According to HSE06 (relaxed in HSE06), chlorine substituting for oxygen in amorphous indium gallium oxide with In:Ga = 2:1 (on a fourfold-coordinated O site with In neighbors at 2.16, 2.17, 2.25 and 2.30 Å in the defect-free host) (remark: a learned potential made the glass; not checked against measurements; one site in one model; may include the glass's own relaxation) has a (+1/-1) thermodynamic transition level below the conduction band edge of -1.18 eV.
At the RPBE//rev-vdW-DF2 level, the dissociation of adsorbed SiHCl into adsorbed SiCl and H on Cu(111) (remark: not checked against measurements) shows a reaction energy with each species adsorbed separately of -0.11 eV.
At the r2SCAN+rVV10 level, a 3-atom Ni cluster on monolayer 1T-HfS2 (lowest form found, unreacted with the surface) (remark: this method missed its lab check) shows a binding energy per atom relative to isolated adatoms (positive = bound) of -0.33 eV, an adatom detachment energy (one atom, final state an isolated adatom) of -0.16 eV, a per-atom energy with the bulk metal as zero of 0.95 eV and a per-atom atomization energy of the supported cluster, to free atoms and the bare surface of 3.90 eV.
According to rev-vdW-DF2, the reaction C2H2* → 2 CH* on Rh(111) precovered with 11.9 O per nm² (1.01 nm² cell) (remark: this method missed its lab check on clean surfaces' barriers; the layer rearranges into a higher form than its reference, and a lower one may exist) has an activation energy (Ea) relative to the adsorbed reactant state of 1.49 eV and an activation energy of the reverse reaction from the separately adsorbed products of 1.40 eV.
At the RPBE//r2SCAN+rVV10 level, an initially bare In2O3(111) slab in the bixbyite structure with 5.1 O/nm² removed and 2 Br added in place of each (1.78 nm² supercell) (remark: a rebuilt layer, which a real surface needn't reach) shows an E_vac(modified) − E_vac(unmodified), each relative to the potential deep in the slab of 1.73 eV.
At the ωB97M-V/SMD//B3LYP-D4 with no outer waters level, aqueous [Bi(NH2OH)(H2O)7]³⁺ (dodecahedral, singlet, ligand bound by 1 O on N, protonated at amine N; ligand, in any protonation state: hydroxylamine) shows an energy of the highest occupied molecular orbital of -10.597 eV, a lowest unoccupied molecular orbital (LUMO) energy (state may be diffuse) of 0.370 eV, an implicit-solvent free energy of solvation of -1788.4 kJ/mol and a total dipole moment (COM origin) of 4.94 D.
According to PBEsol on HSE06 geometries, the H_i-N_i complex in 4H-silicon carbide (space group P63mc) (4H polytype, charge +1, spin 1/2, about Cs symmetry, nucleus: N with 1 C at 1.35 Å and 2 Si at 1.75 to 1.77 Å, part of the defect and with the most spin) has an a_iso(¹⁴N) of 8.94 MHz, a ¹⁴N dipolar HFCC A_dip (A∥ = A_iso + 2A_dip) of 19.1 MHz, a quadrupolar coupling constant CQ for nitrogen-14 of -0.88 MHz and an atomic spin population (Voronoi partitioning) of 0.364 electrons.
According to r2SCAN+rVV10, one Sc atom on free-standing graphene with a six-atom hole (one ring) whose 6 rim atoms each carry one H (where it lands, in a periodic sheet of 72 atoms) has a WF, atom side of 3.72 eV.
According to r2SCAN on HSE06 geometries, a W_Hf center in m-hafnia (charge 0, spin 1, about C1 symmetry, nucleus: O with 1 W at 2.14 Å and 3 Hf at 2.16 to 2.24 Å, 2.14 Å from the atom with the most spin) has a ¹⁷O quadrupolar coupling constant CQ of -1.89 MHz and an atomic spin population (Voronoi partitioning) of 0.065 electrons.
At the PBE0-D4//rev-vdW-DF2 level, solid Ga(C4H10NO)(Me)2 (C4H10NO has SMILES CNCCC[O-]) (molecules packed in space group P21, Z(primitive) = 2) (remark: the same calculation in rev-vdW-DF2 missed its lab check on differences between like compounds; melting and decomposition are ignored; this method overstates metal-organics' vapor pressures, on average over tenfold) shows a log10 VP (Pa, 25 °C) of -3.1, a log10 VP (Pa, 100 °C) of 0.8, a log10 VP (Pa, 150 °C) of 2.6, a log10 VP (Pa, 200 °C) of 4.0 and a sublimation temperature at 1 Torr vapor pressure of 409 K.
At the harmonic transition-state theory on optB88-vdW//rev-vdW-DF2 level, the reaction H2* → 2 H* on Si-terminated tetragonal MoSi2(112) precovered with 12.1 Si per nm² (supercell area of 1.24 nm²) (remark: the same calculation in rev-vdW-DF2 missed its lab check on clean surfaces' barriers; the surface itself rearranges; the layer rearranges into a lower form than its reference) shows a lg(k_fwd/s⁻¹) at 200 °C of 2.2, a lg(k_fwd/s⁻¹) at 300 °C of 3.5, a lg(k_fwd/s⁻¹) at 400 °C of 4.4, a log10 kb (s⁻¹ per site, unit coverages) at 300 °C of -2.9 and a log10 of the reaction probability per incident gas molecule at 300 °C of -7.8.
According to r2SCAN-D4//ωB97X-D3(BJ), the ligand-exchange pathway from RhF6 + AlCl3 to RhClF5 + AlCl2F in the gas phase (remark: not checked against measurements) has an enthalpy of reaction at 298 K of -53.3 kJ/mol.